| compound | space group | system | functional | remark | log₁₀(N_vac/N_host) for a trapped P fraction of 0.5 at T = 100 °C | log₁₀(N_vac/N_host) for a trapped P fraction of 0.5 at T = 400 °C | log₁₀(N_vac/N_host) for a trapped P fraction of 0.5 at T = 800 °C |
|---|---|---|---|---|---|---|---|
| Ni2Si | Pnma, No. 62 | phosphorus trapped by the nickel vacancy, energetically preferred site on the Ni sublattice | PBEsol on rescaled r²SCAN geometries | not checked against measurements; the lowest interstitial has a host atom off its site, which may take a high barrier to reach; in the undisturbed crystal it would dissolve less, bind to vacancies more strongly and perhaps move faster; includes the vacancy's move to another kind of site | -35.2 | -19.8 | -12.7 |
| Ni3Si | Pm-3m, No. 221 | phosphorus trapped by the silicon vacancy | r²SCAN+rVV10 on rescaled r²SCAN geometries | not checked against measurements; the small cell strains the interstitial, raising its energy | -85.2 | -47.3 | -29.7 |